Simulation summary

ZrGe2 (space group Fddd) was studied in DFT-r2SCAN, where its color coordinate L* equals 79, its a* value equals 1, its b* coordinate in CIELAB colour space equals -1 and its CIELAB chroma C* equals 2. Within r2SCAN+rVV10, Cs3TlBr6 (space group P21/c) is found to have a cell volume per atom of 41.4 Å³ per atom. ScRu4Sn3 (space group No. 139) was studied in DFT-r2SCAN, where its absorptive part of the interband relative permittivity at 0.5 eV equals 11, its absorptive part of the interband relative permittivity at 0.75 eV equals 4.5, its absorptive part of the interband relative permittivity at 1 eV equals 8.5, its absorptive part of the interband relative permittivity at 1.25 eV equals 13, its absorptive part of the interband relative permittivity at 1.5 eV equals 15 and its absorptive part of the interband relative permittivity at 2 eV equals 19. Within DFT-r2SCAN, ordered Hf0.5Ti1.5Sb (space group No. 107) is found to have a formation energy of -0.55 eV per atom. Y2Mo3O12 (space group Pba2) was studied in DFT-r2SCAN, where its effective mass of electrons equals 2.70 m_e. Pt9SnSb2 (space group No. 10) was studied in DFT-r2SCAN, where its NN Pt–Sb separation equals 2.69 angstrom, its first-neighbor distance r(Pt–Pt) equals 2.74 angstrom and its NN Pt–Sn separation equals 2.82 angstrom. Within DFT-r2SCAN, Sc4Pt3Au (space group No. 166) is found to have a formation energy of -1.19 eV per atom. UTaB4 (space group No. 191) was studied in DFT-r2SCAN, where its principal EFG component Vzz at the Ta site equals 2.61 ×10²¹ V/m², its ηQ(Ta) equals 0.00, its absolute value of eQV_zz/h at the tantalum nucleus equals 200 MHz, its frequency of the uppermost Ta NQR line equals 42.9 MHz, its principal EFG component Vzz at the B site equals 0.10 ×10²¹ V/m² and its ηQ(B) equals 0.00.